[PBEsol] CsScCl4 in P42/nmc, no. 137, under biaxial strain of -2% in the (001) plane: lattice parameter a = 6.997 angstrom, cell length c = 8.835 angstrom, ρ_calc = 2.455 g/cm³, average nearest-neighbor distance = 2.521 angstrom, shortest Cl–neighbor distance in the first coordination shell = 2.318 angstrom, maximum first-shell Cl–neighbour separation r_max = 2.318 angstrom